First-principles data

transition-state theory on RPBE with r²SCAN+rVV10's prefactor run on single Co adatom on Cu(111) with 0.25 ML Ni substituted into the top layer (remark: not checked against measurements; the added element's arrangement is assumed) finished: site-to-site jump frequency per path along the easiest direction at 25 °C = 5.7e+06 s⁻¹, site-to-site jump frequency per path along the easiest direction at 100 °C = 7.6e+07 s⁻¹, site-to-site jump frequency per path along the easiest direction at 250 °C = 1.4e+09 s⁻¹, site-to-site jump frequency per path along the easiest direction at 400 °C = 7.4e+09 s⁻¹
transition-state theory on PBEsol run on a single W adatom on two layers of pseudomorphic Pt on Ru(0001) (remark: not checked against measurements; the adatom is metastable, as it's lower once it enters or rearranges the surface; the added element's arrangement is assumed; the prefactor is assumed, and may be tenfold off) finished: site-to-site jump frequency per path along the easiest direction at 25 °C = 1.4e+10 s⁻¹, site-to-site jump frequency per path along the easiest direction at 100 °C = 6.1e+10 s⁻¹, site-to-site jump frequency per path along the easiest direction at 250 °C = 3.4e+11 s⁻¹
transition-state theory on r²SCAN+rVV10 run on single Zn atom adsorbed on W(110) (remark: this method missed its lab check on barriers) finished: site-to-site jump frequency per path along the easiest direction at 25 °C = 9.6e+06 s⁻¹, site-to-site jump frequency per path along the easiest direction at 100 °C = 1.1e+08 s⁻¹, site-to-site jump frequency per path along the easiest direction at 250 °C = 1.9e+09 s⁻¹, site-to-site jump frequency per path along the easiest direction at 400 °C = 9e+09 s⁻¹
transition-state theory on r²SCAN+rVV10 run on single Al atom adsorbed on Mo(211) (remark: this method missed its lab check on barriers; the slab's magnetism may be an artefact) finished: site-to-site jump frequency per path along the easiest direction at 25 °C = 100000 s⁻¹, site-to-site jump frequency per path along the easiest direction at 100 °C = 3.5e+06 s⁻¹, site-to-site jump frequency per path along the easiest direction at 250 °C = 2e+08 s⁻¹, site-to-site jump frequency per path along the easiest direction at 400 °C = 1.8e+09 s⁻¹
transition-state theory on PBEsol with r²SCAN+rVV10's prefactor run on a single Co adatom on Pt(100) (remark: the same calculation in r2SCAN+rVV10 missed its lab check on barriers) finished: site-to-site jump frequency per path along the easiest direction at 25 °C = 8.4e-08 s⁻¹, site-to-site jump frequency per path along the easiest direction at 100 °C = 0.00078 s⁻¹, site-to-site jump frequency per path along the easiest direction at 250 °C = 26 s⁻¹, site-to-site jump frequency per path along the easiest direction at 400 °C = 8400 s⁻¹
transition-state theory on RPBE with r²SCAN+rVV10's prefactor run on one Ag adatom on the Au(111) surface biaxially compressed by 3% (remark: not checked against measurements; only a scale, as the barrier is under 3 kT) finished: site-to-site jump frequency per path along the easiest direction at 25 °C = 3.8e+11 s⁻¹, site-to-site jump frequency per path along the easiest direction at 100 °C = 4.9e+11 s⁻¹, site-to-site jump frequency per path along the easiest direction at 250 °C = 6.6e+11 s⁻¹, site-to-site jump frequency per path along the easiest direction at 400 °C = 7.9e+11 s⁻¹
transition-state theory on rev-vdW-DF2 with r²SCAN+rVV10's prefactor run on single Fe adatom on one-layer MoSe2 (remark: the same calculation in r2SCAN+rVV10 missed its lab check on barriers; the program warned about an electronic state; assumes that the spin changes freely along the path) finished: site-to-site jump frequency per path along the easiest direction at 25 °C = 0.032 s⁻¹, site-to-site jump frequency per path along the easiest direction at 100 °C = 29 s⁻¹, site-to-site jump frequency per path along the easiest direction at 250 °C = 71000 s⁻¹, site-to-site jump frequency per path along the easiest direction at 400 °C = 5.3e+06 s⁻¹
transition-state theory on r²SCAN+rVV10 run on isolated Rh adatom on Rh(111) with 0.25 ML S (remark: not checked against measurements; the program warned about an electronic state; the slab's magnetism may be an artefact; the added element's arrangement is assumed; the prefactor is assumed, and may be tenfold off) finished: site-to-site jump frequency per path along the easiest direction at 25 °C = 3700 s⁻¹, site-to-site jump frequency per path along the easiest direction at 100 °C = 330000 s⁻¹, site-to-site jump frequency per path along the easiest direction at 250 °C = 6e+07 s⁻¹, site-to-site jump frequency per path along the easiest direction at 400 °C = 1.1e+09 s⁻¹
transition-state theory on PBEsol with r²SCAN+rVV10's prefactor run on Pd on 1L 1T-HfS2 (one adsorbed atom) (remark: the same calculation in r2SCAN+rVV10 missed its lab check on barriers) finished: site-to-site jump frequency per path along the easiest direction at 25 °C = 0.027 s⁻¹, site-to-site jump frequency per path along the easiest direction at 100 °C = 18 s⁻¹, site-to-site jump frequency per path along the easiest direction at 250 °C = 30000 s⁻¹, site-to-site jump frequency per path along the easiest direction at 400 °C = 1.8e+06 s⁻¹
transition-state theory on PBEsol with r²SCAN+rVV10's prefactor run on single Pt atom adsorbed on Al(100) (remark: the same calculation in r2SCAN+rVV10 missed its lab check on barriers; the adatom is partly embedded, or the surface buckles under it) finished: site-to-site jump frequency per path along the easiest direction at 25 °C = 1.5e-27 s⁻¹, site-to-site jump frequency per path along the easiest direction at 100 °C = 1.3e-19 s⁻¹, site-to-site jump frequency per path along the easiest direction at 250 °C = 1.3e-10 s⁻¹, site-to-site jump frequency per path along the easiest direction at 400 °C = 1.4e-05 s⁻¹
transition-state theory on HSE06//r²SCAN+rVV10 with r²SCAN+rVV10's prefactor run on single manganese adatom on the fluorine-terminated (111) surface of silicon (one fluorine atom per top-layer atom) (remark: the same calculation in r2SCAN+rVV10 missed its lab check on barriers; the program warned about an electronic state; functionals disagree on its spin; an idealized termination; only a scale, as the barrier is under 3 kT) finished: site-to-site jump frequency per path along the easiest direction at 250 °C = 1.3e+11 s⁻¹, site-to-site jump frequency per path along the easiest direction at 400 °C = 2.4e+11 s⁻¹
transition-state theory on r²SCAN+rVV10 with RPBE's prefactor run on one Co adatom on strained Ni(111) (εxx = εyy = +1.5%) (remark: not checked against measurements; only a scale, as the barrier is under 3 kT) finished: site-to-site jump frequency per path along the easiest direction at 25 °C = 1.3e+11 s⁻¹, site-to-site jump frequency per path along the easiest direction at 100 °C = 2.4e+11 s⁻¹, site-to-site jump frequency per path along the easiest direction at 250 °C = 4.6e+11 s⁻¹, site-to-site jump frequency per path along the easiest direction at 400 °C = 6.6e+11 s⁻¹
transition-state theory on rev-vdW-DF2 run on single Au adatom on monolayer h-BN under 3% of biaxial tension (remark: the same calculation in r2SCAN+rVV10 missed its lab check on barriers; the prefactor is assumed, and may be tenfold off; only a scale, as the barrier is under 3 kT) finished: site-to-site jump frequency per path along the easiest direction at 25 °C = 1.7e+12 s⁻¹, site-to-site jump frequency per path along the easiest direction at 100 °C = 2.7e+12 s⁻¹, site-to-site jump frequency per path along the easiest direction at 250 °C = 5.1e+12 s⁻¹, site-to-site jump frequency per path along the easiest direction at 400 °C = 7.8e+12 s⁻¹
transition-state theory on RPBE with PBEsol's prefactor run on a single Sn adatom on Pd(111) (remark: the same calculation in r2SCAN+rVV10 missed its lab check on barriers; the slab's magnetism may be an artefact) finished: site-to-site jump frequency per path along the easiest direction at 25 °C = 1.5e+10 s⁻¹, site-to-site jump frequency per path along the easiest direction at 100 °C = 3.9e+10 s⁻¹
transition-state theory on PBEsol with r²SCAN+rVV10's prefactor run on single Mg atom adsorbed on Ir(111) (remark: the same calculation in r2SCAN+rVV10 missed its lab check on barriers) finished: site-to-site jump frequency per path along the easiest direction at 25 °C = 3.2e+10 s⁻¹, site-to-site jump frequency per path along the easiest direction at 100 °C = 8.1e+10 s⁻¹
transition-state theory on PBEsol with r²SCAN+rVV10's prefactor run on one Ti adatom on monolayer WSe2 stretched biaxially by 3% (remark: the same calculation in r2SCAN+rVV10 missed its lab check on barriers; a closer site of lower spin may have been missed) finished: site-to-site jump frequency per path along the easiest direction at 25 °C = 35 s⁻¹, site-to-site jump frequency per path along the easiest direction at 100 °C = 7300 s⁻¹, site-to-site jump frequency per path along the easiest direction at 250 °C = 3.2e+06 s⁻¹, site-to-site jump frequency per path along the easiest direction at 400 °C = 9.2e+07 s⁻¹